Crystal  Symmetry  Case  Theory  Result
In3SbS6  P21/m  (010) surface, 3.8 Å film  DFT-r2SCAN  mean NN distance 2.417 Å; extent of the slab's atomic coordinates along the surface normal 4.101 Å; shortest nearest-neighbor distance 2.346 Å
Sc₅RhIn₄(101) surface  P4/mmm, #123  12.5 Å thick film  DFT-r2SCAN  mean NN distance 2.923 Å; extent of the slab's atomic coordinates along the surface normal 11.94 Å; shortest nearest-neighbor distance 2.541 Å
Mg₄NbRh₅(110) surface  P4/mmm, #123  8.8 Å thick film  DFT-r2SCAN  mean NN distance 2.616 Å; extent of the slab's atomic coordinates along the surface normal 6.966 Å; shortest nearest-neighbor distance 2.507 Å
Hf₃Si₂(101) surface  P4/mbm, #127  8.0 Å thick film  DFT-r2SCAN  mean NN distance 2.605 Å; extent of the slab's atomic coordinates along the surface normal 7.247 Å; shortest nearest-neighbor distance 2.409 Å
Zr₂S₃(112̄0) surface  R3̄, #148  9.2 Å thick film  DFT-r2SCAN  mean NN distance 2.517 Å; extent of the slab's atomic coordinates along the surface normal 9.069 Å; shortest nearest-neighbor distance 2.448 Å
La₄InTe₃(100) surface  I4/mmm, #139  12.8 Å thick film  DFT-r2SCAN  mean NN distance 3.194 Å; extent of the slab's atomic coordinates along the surface normal 10.16 Å; shortest nearest-neighbor distance 3.101 Å
LaAl3O6  C2/c  (001) surface, 5.4 Å film  DFT-HSE06  mean NN distance 1.765 Å; extent of the slab's atomic coordinates along the surface normal 5.516 Å; shortest nearest-neighbor distance 1.687 Å
MnTe2  P-3m1  sheet, 2 layers  rVV10  mean NN distance 2.710 Å; vertical distance between the top and bottom atoms 9.521 Å; average spacing between neighboring layers 6.357 Å
NaPrS₂(112̄0) surface  R3̄m, #166  6.1 Å thick film  DFT-PBEsol  mean NN distance 2.733 Å; extent of the slab's atomic coordinates along the surface normal 3.974 Å; shortest nearest-neighbor distance 2.686 Å
TaAu₅(110) surface  C2/m, #12  8.3 Å thick film  DFT-r2SCAN  mean NN distance 2.710 Å; extent of the slab's atomic coordinates along the surface normal 7.248 Å; shortest nearest-neighbor distance 2.670 Å
RhAsS(100) surface  Pmn2₁, #31  9.1 Å thick film  DFT-r2SCAN  mean NN distance 2.289 Å; extent of the slab's atomic coordinates along the surface normal 7.508 Å; shortest nearest-neighbor distance 2.228 Å
HfNb₂VN₄(112̄0) surface  P3m1, #156  4.4 Å thick film  DFT-r2SCAN  mean NN distance 1.984 Å; extent of the slab's atomic coordinates along the surface normal 2.959 Å; shortest nearest-neighbor distance 1.878 Å